Ba2ScCl7 in P21, monoclinic; r²SCAN+rVV10 shifted to the HSE06 gap; refractive index at 589 nm (at 33° from a) 1.81; refractive index at 589 nm (at 38° from c) 1.83; refractive index at 589 nm (along b) 1.83